Computed values

formula, symmetry, case, method, remark, "diffusion activation energy Q of Mo in the c direction at 300 °C (net atomic transport, not tracer) [eV]", "lg D of Mo parallel to c at 100 °C, mass-transport diffusivity rather than tracer diffusivity, D in cm² s⁻¹", "lg D of Mo parallel to c at 300 °C, mass-transport diffusivity rather than tracer diffusivity, D in cm² s⁻¹", "lg D of Mo parallel to c at 400 °C, mass-transport diffusivity rather than tracer diffusivity, D in cm² s⁻¹", "Arrhenius pre-exponential term for net Mo transport diffusivity along [001], not tracer diffusivity [cm²/s]", "Va of D_Mo parallel to the c-axis (net-transport diffusivity, not tracer) [atomic volumes]"
Al₈Mo₃, C2/m, "0.2 at.% excess Mo, monoclinic angle β = 101°", r²SCAN + transition-state theory with r²SCAN vibrations, this method missed its lab check on diffusion in compounds; a lower path may exist, 2.88, -43.6, -30.0, -26.2, 2e-05, 0.80